Crystal & Space group & System & Functional & Remark & Result \\
\hline
Zr2WMoC4 & P2/m & neutral Zr vacancy (V_Zr) (site 1 of 2), 32-atom cell, from the pure elements & hybrid DFT (HSE06) & doubtful: it includes the strain energy of another functional's geometry & energy of formation 5.74 eV \\
ReO3 & P6/mmm & (10-10)-oriented surface, 15.4 Å film & hybrid DFT (HSE06) & - & average DOS within approximately ±0.2 eV of the Fermi level 0.176 states/eV per atom \\